Simulation summary

1. Ru4Sc3Th (space group R-3m): r2SCAN 6d-projected electron count per Th site in the occupied bands 3.0, occupied Th 6d band center relative to the Fermi level -2.90 eV, 5f-projected electron count per Th site in the occupied bands 0.8, occupied Th 5f band center relative to the Fermi level -1.89 eV, 3d-projected electron count per Sc site in the occupied bands 1.7, occupied Sc 3d band center relative to the Fermi level -2.08 eV
2. Mn3NTa3 (space group I41md): r2SCAN net spin moment with SOC 2.67 μB per formula unit
3. La2Pd3PtGa4 (space group P-4m2): r2SCAN average QTAIM charge of La 1.62 e, average QTAIM charge of Pd -0.96 e, average QTAIM charge of Pt -1.19 e, average QTAIM charge of Ga 0.20 e
4. AuO6Sb2 (space group P21/c): r2SCAN mean atomic volume 12.3 Å³/atom